Calculated properties

r2SCAN+rVV10 gives (111)-oriented polar orthorhombic Hf0.5Zr0.5O2 (space group Pca2_1) between short-circuited (0001)-oriented ruthenium electrodes (6 cation planes thick, ordered alloy, hcp Ru strained to fit the film, abrupt single-domain model, polarization counted from cubic fluorite, with V in place of all the outermost cations and 1/2 O added for each outermost cation at its top interface, polarized toward the top interface, at the interface that the polarization points away from) (remark: not checked against measurements; the film became distorted at an interface) a d_int (last cation plane of the film to first plane of the electrode) of 2.90 Å, a buckling of the first electrode layer of 0.16 Å, an electrode Bader charge (half nearest the interface) of 1.48 e/nm², a mean O Bader charge (outermost O sites of the film) of -1.24 e and a maximum protrusion of film oxygen beyond the film's outermost cations of 1.00 Å.